Simulation summary

crystal & space group & case & functional & remark & result \\
\hline
Pt3Cu4 & C2/m & - & PBEsol & - & bulk modulus 215 GPa \\
Li4TeSeO8 & P222_1 & - & HSE06 & - & calculated electronic band gap 3.88 eV \\
β-BiTaO4 & - & Re dopant on a Ta site (Re_Ta) (site 1 of 2), 1 out of 4 & r2SCAN & - & lattice constant a 5.591 angstrom; unit cell dimension b 7.722 angstrom; c 7.732 angstrom; mean dopant-site bond length (CN = 6) 1.951 angstrom; ΔV/V (per-atom volumes) -0.768 % \\
ordered In0.5GaAl0.5O3 & C2/c & (001) slab, 5.2 Å thick film & r2SCAN & - & surface energy σ 1.26 J/m^2 \\
ordered CrGaSe1.5S1.5 & Cm & - & HSE06 & doubtful: it includes the strain energy of another functional's geometry & ΔE_mix vs. Cmc21 CrGaSe3 and Cmc21 CrGaS3 11.05 meV/atom \\
Hf4Zr3C7 & R-3m & neutral Zr vacancy (site 1 of 2), 42-atom cell, from the pure elements & TM & doubtful: it includes the strain energy of another functional's geometry & defect formation energy 9.91 eV \\
HfW2RuO8 & Cmm2 & (010) slab, 6.9 Å thick film & PBEsol & - & E_vac − E_F 5.11 eV \\
IrSbTe & P2_13 & - & MS2 & - & electron effective mass 0.63 m_e \\